DFT results

formula; symmetry; method; result
Sc4SnSbTe2; P2/m; r2SCAN+rVV10; "average atomic basin volume of scandium from Bader analysis 12.4 Å^3; average atomic basin volume of tin from Bader analysis 37.8 Å^3; average atomic basin volume of antimony from Bader analysis 38.1 Å^3; average atomic basin volume of tellurium from Bader analysis 38.4 Å^3"
Cl2Ni5O12Se4; No. 2; r2SCAN+U; "per-atom electron population of the occupied O(2p) states 5.0; occupied O 2p band centre relative to the VBM -3.38 eV"
F7MoTl3; No. 8; r2SCAN+U; "principal EFG component Vzz at the Mo site -13.5 ×10²¹ V/m²; (Vxx − Vyy)/Vzz at the Mo site 0.06; Mo NQCC (absolute value) 7.16 MHz; maximum molybdenum nuclear quadrupole resonance (NQR) frequency 2.15 MHz"
IO2Ta; No. 63; r2SCAN+rVV10; "electron effective mass me* along the a direction 0.27 mₑ; electron mass parallel to the c-axis 0.42 mₑ"
Cd3Cl8Zn; No. 166; r2SCAN+rVV10 shifted to the HSE06 gap; "photon energy hν at the 1 per micron onset of direct absorption 5.33 eV; calculated optical absorption onset relative to Eg 0.28 eV; photon energy hν at the 10 per micron onset of direct absorption 5.98 eV; α at 589 nm (direct transitions only) 0.00 per μm; theoretical maximum power conversion efficiency of a 0.5 μm thick solar cell from direct absorption 0.0 %"
C24H24O2S6; P-1; r2SCAN+rVV10; "a-axis hole effective mass 0.45 mₑ; valence-band hole effective mass at an angle of 13° to c 20 mₑ; effective mass of holes at 7° to the ac-plane normal 49 mₑ"
C2H4N8O2Zn; C2/c; r2SCAN+rVV10; me* 5.00 mₑ
LaIrZn; Pnma; r²SCAN; volume 20.7 Å³ per atom
AgCa2Pt3Si4; No. 115; r²SCAN; bulk modulus B0 128 GPa
I8Mg3V; No. 166; r2SCAN+U+rVV10; E(VB) − E(VB−1) in the spin channel of the valence-band maximum 0.00 eV
Cr2PtRh6; No. 12; r²SCAN; worst-axis ρ0λ 14.9 ×10⁻¹⁶ Ω m²
AgCoF4; Cmmm; r2SCAN+U; "nearest-neighbour Co–F distance 1.83 Å; nearest-neighbour Ag–F distance 2.40 Å"
C14H14Cl2CuN2O; No. 4; r2SCAN+rVV10; "principal EFG component Vzz at the Cu site -15.0 ×10²¹ V/m²; (Vxx − Vyy)/Vzz at the Cu site 0.83; Cu NQCC (absolute value) 80.0 MHz; maximum copper nuclear quadrupole resonance (NQR) frequency 44.4 MHz; principal EFG component Vzz at the O site -13.4 ×10²¹ V/m²; (Vxx − Vyy)/Vzz at the O site 0.53"
CCoLi3O7P; No. 11; r2SCAN+U; "per-atom electron population of the occupied O(2p) states 5.0; occupied O 2p band centre relative to the VBM -3.55 eV"
Ni2SnSr; No. 194; r²SCAN; "CIELAB lightness L* 74; color coordinate a* -8; b* 2; C*ab 8"
Ca2Ge3Pt5; No. 72; r²SCAN; volume 18.8 Å³ per atom